r2SCAN meta-GGA run on orthorhombic Ta4NbAu in Amm2 finished: mean distance from Ta to its 8 nearest neighbours = 2.845 Å